According to SOGGA, BeHg5Te6 in Cm has a theoretical energy gap between occupied and unoccupied states of 0.000 eV. At the r²SCAN level, O-site S (S(O)) (site 1 of 3) in Co5Ba5O14 in #164 (1 out of 14) (remark: doubtful) shows a theoretical energy gap between occupied and unoccupied states of 0.000 eV. At the TPSS level, O-site N (N(O)) (site 5 of 6) in GaInCd3O6 in #160 (doped with 16.7% nitrogen) shows a theoretical energy gap between occupied and unoccupied states of 0.000 eV. At the r2SCAN+D3(BJ)-ATM level, Hf-site In (In(Hf)) (site 2 of 4) in ordered HfS0.25Se0.25Te1.5 in #6 (doped with 25% indium) shows a theoretical energy gap between occupied and unoccupied states of 0.000 eV. At the HSE level, Te-site As (As(Te)) in AgLaSrSTe2 in #63 (1 out of 12) shows a theoretical energy gap between occupied and unoccupied states of 0.000 eV. At the r²SCAN level, Ge-site Ga (Ga(Ge)) in ordered AgGe0.5Si0.5Te2 in #42 (1 out of 4) shows a theoretical energy gap between occupied and unoccupied states of 0.000 eV. According to HSE03, a neutral Ta antisite on the P site (Ta(P)) (site 2 of 2) in ordered Ta0.5Nb0.5P in #7 (supercell of 32 atoms) has a theoretical energy gap between occupied and unoccupied states of 0.000 eV. According to LDA, InSn5Ge6Si4 in P1 (close pair) has a theoretical energy gap between occupied and unoccupied states of 0.000 eV. According to DD-r2SCANH, La-site Sr (Sr(La)) in LuLaCs2S4 in #164 (1 out of 4) has a theoretical energy gap between occupied and unoccupied states of 0.000 eV. According to GGA-PBEsol, O-site S (S(O)) (site 3 of 4) in CuRb4Si2O7 in #2 (1 out of 14) has a theoretical energy gap between occupied and unoccupied states of 0.731 eV. At the AM05 level, a neutral P-on-Ga antisite (4-fold site) in Ga2Al4N3P3 in Cm (24-atom cell) shows a theoretical energy gap between occupied and unoccupied states of 0.083 eV. At the OFR2 level, B-site Be (Be(B)) (5-fold site) in magnesium tetraboride in #62 (1 out of 32) shows a theoretical energy gap between occupied and unoccupied states of 0.000 eV. At the HISS level, a neutral Zr antisite on the Ti site (Zr(Ti)) in a sheet of ordered Zr0.25Ti0.75Te2 (supercell of 36 atoms) shows a theoretical energy gap between occupied and unoccupied states of 0.041 eV. At the r2SCAN+D4 level, Ga-site Zn (Zn(Ga)) in GaBAs2 in #156 (1 out of 9) shows a theoretical energy gap between occupied and unoccupied states of 0.000 eV. According to r2SCANh, Se-site P (P(Se)) (4-fold site) in SnSr2Se4 in #40 (1 out of 16) has a theoretical energy gap between occupied and unoccupied states of 1.202 eV, a net spin magnetisation per cell of 1 Bohr magnetons and a largest atomic spin magnetic moment of 0.287 Bohr magnetons. According to HSE, Ti-site Mo (Mo(Ti)) in Al2Ti6O in #225 (1 out of 24) has a theoretical energy gap between occupied and unoccupied states of 0.000 eV.